HSE06 run on Os4 Ru4 Sn3 Ta4 Ti3 W12 (space group Amm2, No. 38) finished: calculated band gap = 0.00 eV
r²SCAN run on Cu1 Ni1 O7 V2 (space group P2₁/c, No. 14) finished: calculated band gap = 1.08 eV
r2SCAN+rVV10 run on Ag3 Ga2 In1 Se6 (space group I4̄, No. 82) finished: calculated band gap = 0.68 eV
HSE06 run on Ga6 In1 N7 (space group I4̄m2, No. 119) finished: calculated band gap = 2.33 eV
DD-r2SCANH with spin-orbit coupling run on Bi1 Ga1 O3 (space group R3c, No. 161) finished: calculated band gap = 4.39 eV
HSE06 run on O6 Sb1 Ti1 Y1 (space group Pna2₁, No. 33) finished: calculated band gap = 4.43 eV
r²SCAN run on Mg3 N1 Sc2 (space group P3̄m1, No. 164) finished: calculated band gap = 0.00 eV
r²SCAN run on O9 P2 Sb2 Tl2 (space group P1̄, No. 2) finished: calculated band gap = 3.08 eV
HSE06 run on Cu1 In2 Li1 Te4 (space group I4̄, No. 82) finished: calculated band gap = 1.52 eV
r²SCAN run on Li3 Mo4 S14 Sc3 (space group P1, No. 1) finished: calculated band gap = 0.15 eV
HSE06 run on Y3Zr9Pt9Au3Sb14As2 (space group R3) finished: calculated band gap = 1.05 eV
TASK run on Al6 Ga1 Sb7 (space group R3, No. 146) finished: calculated band gap = 2.00 eV